First-principles data

With PW91, we obtain for the (11$\bar{2}$0) facet of Cd$_2$ZnTe$_3$ [#156] (t$_{film}$ = 6.7 Å) an ionization energy of 5.24 eV. Calculations on the (11$\bar{2}$0) facet of WAlN$_2$ [#156] (t$_{film}$ = 8.9 Å) with r2SCAN meta-GGA yield a work function of 3.63 eV. With GGA-PBEsol, we obtain for SnGe$_2$N$_4$ [#11] (remark: doubtful) a formation energy of 0.01 eV/atom. With GGA-PBEsol, we obtain for ScNbC$_2$ [#166] a formation energy of -0.70 eV/atom. With GGA-PBEsol, we obtain for O on the N site (O$_{N}$) in VWCN [#160] (O doping level: 14.3%) a lattice constant a of 3.011 Å, a lattice constant c of 14.75 Å, a mean distance from the doped site to its 6 nearest neighbours of 2.332 Å and a change in volume per atom of 0.244 %. With GGA-PBEsol, we obtain for the (110) facet of β-nickel monoaluminide (t$_{film}$ = 10.1 Å) a mean distance to the nearest neighbour of 2.442 Å, a distance between the film's outermost nuclei of 8.263 Å and a shortest distance between two atoms of 2.392 Å. With HSE06@PBE, we obtain for CaMgO$_4$ [#14] a calculated band gap of 5.85 eV. Calculations on Mg$_5$ZnAl$_4$N$_8$ [#1] with r2SCAN meta-GGA yield a mean distance from Zn to its 6 nearest neighbours of 2.278 Å. Calculations on zinc-blende indium(III) arsenide with GGA-PBEsol (remark: doubtful) yield a highest zone-centre vibration of the computed cell of 209.3 cm⁻¹. Calculations on ordered In$_{1.5}$Al$_{0.5}$O$_3$ [#8] with GGA-PBEsol yield a density of 6.393 g/cm³, a mean distance to the nearest neighbour of 1.992 Å, a lattice constant a of 11.77 Å, a lattice constant b of 3.196 Å, a lattice constant c of 6.662 Å and a β of the conventional cell of 104.4 °. With optB88-vdW, we obtain for CsK$_3$SeS$_5$ [#8] a calculated band gap of 1.26 eV. With GGA-PBE, we obtain for the (110) surface of zinc-blende CdS [F-43m] (12.6 Å film) a surface energy of 0.35 J/m2. Calculations on Rb$_4$B$_4$Se$_9$S$_3$ [#1] with PW91 (remark: doubtful: it includes the strain energy of another functional's geometry) yield an energy of mixing from RbBSe3 and RbBS3 in the P21/c structure of 0.503 meV/atom. With GGA-PBE, we obtain for BeGeP$_2$ [#8] a lattice constant a of 6.412 Å, a lattice constant b of 3.703 Å, a lattice constant c of 6.387 Å, a density of 3.337 g/cm³, a mean distance to the nearest neighbour of 2.221 Å and a mean distance from P to its 4 nearest neighbours of 2.278 Å. Calculations on an isolated sheet of tetragonal bismuth oxide bromide (layer number N = 1) with r2SCAN meta-GGA (remark: doubtful: it includes the strain energy of another functional's geometry) yield a formation energy of -1.31 eV/atom. Calculations on the (110) facet of half-Heusler MnPtSb (t$_{film}$ = 11.0 Å) with r2SCAN meta-GGA (remark: doubtful: it includes the strain energy of another functional's geometry) yield a surface energy of 1.14 J/m2. Calculations on a neutral As interstitial in Ga4AlAs5 [Cm] (30-atom cell, from the pure elements) with MACE-MPA-0 (machine-learned potential) yield a formation energy of 2.79 eV. Calculations on N on the C site (NC) (site 3 of 6) in TaSiC$_2$ [#156] (1-in-18 replacement) with PET-OMAD-S (machine-learned potential) yield a substitution energy of -2.05 eV. Calculations on the (110) facet of rock-salt scandium mononitride [#225] (t$_{film}$ = 9.6 Å) with r2SCAN meta-GGA yield an ionization energy of 3.55 eV. Calculations on the (110) facet of AgCuZn$_2$ [#123] (t$_{film}$ = 4.3 Å) with GGA-PBE (remark: doubtful) yield a density of states within about 0.2 eV of the Fermi level of 0.369 states/eV per atom. Calculations on InGaSb2 [Cm] with GGA-PBEsol yield a volume of 24.8 Å³/atom. With EAM (force field), we obtain for Co2PtCu [Pmmm] (remark: without LO-TO splitting) a highest zone-center phonon frequency of 281 cm-1. Calculations on an isolated sheet of TiSnS$_2$Se$_2$ [#10] (2-layer) with DFT-LDA yield a density of states within about 0.2 eV of the Fermi level of 0.192 states/eV per atom. With GGA-PBEsol, we obtain for a thin (0001)-oriented layer of Gd$_2$O$_3$ (gadolinia) (~12 Å thick, outermost O replaced by S) an electron affinity of 5.58 eV. Calculations on the (100) facet of GaAl$_2$AsSb$_2$ [#44] (t$_{film}$ = 6.4 Å) with PBE+D3(BJ) (remark: doubtful: the gap is so narrow that the bands may be crossed or inverted) yield a calculated band gap of 0.09 eV. Calculations on a neutral Ga-site vacancy (VGa) (site 1 of 2) in InGa$_5$Al$_2$N$_8$ [#119] (supercell size: 32 atoms) with GGA-PBEsol yield a mean outward shift of the defect site's first shell of neighbours of 0.215 Å and a largest shift of a host atom of 0.275 Å. With GGA-PBEsol, we obtain for MnB$_2$ (manganese diboride) [#191] a lattice constant a of 2.987 Å and a lattice constant c of 2.881 Å. In the lab, MnB2 (P6/mmm) shows a = 3.008 Å (C32). Calculations on Hg on the Ga site (HgGa) (site 2 of 2) in ordered Ga$_{0.75}$Al$_{0.25}$As [#115] (+1% (001) epitaxial strain, dopant fraction 1/12) with GGA-PBEsol (remark: doubtful) yield a net spin moment of the cell of 0.123 μB and a largest spin moment on one atom of 0.010 μB. With PBEsol0, we obtain for C on the N site (CN) in willemite-II silicon nitride [#220] (1-in-16 replacement) (remark: doubtful) a calculated widest gap near the Fermi level of 3.067 eV. Measurements on undoped Si3N4 (amorphous) find a band gap of 5.0 eV (298 K). Calculations on S on the Se site (SSe) (site 1 of 3) in In$_2$Ga$_2$Se$_3$Te [#156] (1-in-12 replacement) with MACE-MPA-0+D3(BJ) (machine-learned potential) yield a substitution energy of -0.13 eV. Calculations on the (10$\bar{1}$0) facet of PdNi [#166] (t$_{film}$ = 3.8 Å) with GGA-PBEsol yield a density of states within about 0.2 eV of the Fermi level of 1.768 states/eV per atom, a spin polarisation near the Fermi level of -72.59 % and a largest spin moment on one atom of 0.951 μB. Calculations on CuPt-ordered Ga2PAs [R3m] with r2SCAN+rVV10 yield a volume of 21.3 Å³/atom.